r²SCAN run on orthorhombic Mo1 N1 O1 (space group Pmn21, #31) finished: spin polarization P of the electric current (P < 0 for minority spin) = 0.00 %, smallest principal plasma frequency = 1.90 eV, highest Drude plasma frequency along any direction = 4.20 eV, resistivity–mean free path product = 16.9 10⁻¹⁶ Ω m², resistivity–mean free path product along the most favorable axis = 10.1 10⁻¹⁶ Ω m², highest ρλ among the transport axes = 48.3 10⁻¹⁶ Ω m²
r²SCAN run on tetragonal Al2 As3 Ga1 (space group I-4m2, #119), carriers: holes, per-atom: 0.1 finished: SC transition temperature (r2SCAN, hole-doped, 0.1 h⁺/atom) = 0.6 K, superconducting T_c from an anisotropic r2SCAN calculation at a hole concentration of 0.1 per atom = 0.6 K, λ (r2SCAN, 0.1 holes/atom) = 0.40, ω_log (r2SCAN, 0.1 holes/atom) = 16.1 meV